DFT results

HSE06 run on H interstitial near the HfO2–Si(001) interface, 0.9 Å into the Si from interface 1, the upper (001) face of Si against HfO2, bonded to 1 O at charge +1, bonded to 1 Si at charge -1 (remark: one site in one model; its depth differs with its charge; this method missed its lab check) finished: effective correlation energy U for defect charge q = 0 = -1.81 eV